compound, symmetry, functional, shortest interatomic distance d_min [angstrom]
BaH₄O₂Br₂, C2/c, HSE06, 0.973
MnCuSrTe₃, P2₁/m, r²SCAN, 2.619